Computed values

Within PET-OMat-S (machine-learned potential), monoclinic iron orthotantalate (space group P21/c, no. 14) is found to have a Voigt–Reuss–Hill shear modulus of 64.68 GPa, a Young's modulus (Voigt–Reuss–Hill average) of 174.5 GPa, a Voigt-Reuss-Hill Poisson ratio ν_VRH of 0.349, a polycrystalline longitudinal sound velocity of 6.207 km s⁻¹, a speed of sound (shear waves, polycrystal) of 2.992 km s⁻¹ and a θD from the mean sound velocity of 443.3 K.